DFT results

- mercury manganese telluride Hg<sub>2</sub>MnTe<sub>3</sub> (No. 156): r²SCAN+rVV10 ⟨V<sub>Bader</sub>⟩(Hg) 29.5 Å3, ⟨V<sub>Bader</sub>⟩(Mn) 17.7 Å3, ⟨V<sub>Bader</sub>⟩(Te) 41.2 Å3
- HfNa<sub>2</sub>Si<sub>2</sub>O<sub>7</sub> (No. 2): r2SCAN meta-GGA ⟨V<sub>Bader</sub>⟩(Na) 8.7 Å3, ⟨V<sub>Bader</sub>⟩(Hf) 9.9 Å3, ⟨V<sub>Bader</sub>⟩(Si) 2.8 Å3, ⟨V<sub>Bader</sub>⟩(O) 16.4 Å3
- Sc-Ru-Al compound Sc<sub>2</sub>RuAl (No. 225): r2SCAN meta-GGA ⟨V<sub>Bader</sub>⟩(Sc) 10.9 Å3, ⟨V<sub>Bader</sub>⟩(Ru) 27.8 Å3, ⟨V<sub>Bader</sub>⟩(Al) 21.1 Å3
- calcium zinc silicide Ca<sub>2</sub>ZnSi<sub>3</sub> (No. 69): r2SCAN meta-GGA ⟨V<sub>Bader</sub>⟩(Ca) 14.3 Å3, ⟨V<sub>Bader</sub>⟩(Zn) 20.4 Å3, ⟨V<sub>Bader</sub>⟩(Si) 25.0 Å3
- Ba-Ir-Au compound Ba<sub>8</sub>IrAu<sub>2</sub> (No. 12): r2SCAN meta-GGA ⟨V<sub>Bader</sub>⟩(Ba) 50.6 Å3, ⟨V<sub>Bader</sub>⟩(Ir) 47.7 Å3, ⟨V<sub>Bader</sub>⟩(Au) 49.1 Å3
- ErNaP<sub>4</sub>O<sub>12</sub> (No. 14): r2SCAN meta-GGA ⟨V<sub>Bader</sub>⟩(Na) 8.9 Å3, ⟨V<sub>Bader</sub>⟩(Er) 12.4 Å3, ⟨V<sub>Bader</sub>⟩(P) 2.8 Å3, ⟨V<sub>Bader</sub>⟩(O) 15.6 Å3
- SeO<sub>2</sub> (selenium dioxide) (No. 92): r2SCAN meta-GGA ⟨V<sub>Bader</sub>⟩(Se) 14.0 Å3, ⟨V<sub>Bader</sub>⟩(O) 15.1 Å3
- barium indium antimonide Ba<sub>3</sub>InSb<sub>3</sub> (No. 64): r²SCAN+rVV10 ⟨V<sub>Bader</sub>⟩(Ba) 31.4 Å3, ⟨V<sub>Bader</sub>⟩(In) 23.5 Å3, ⟨V<sub>Bader</sub>⟩(Sb) 54.3 Å3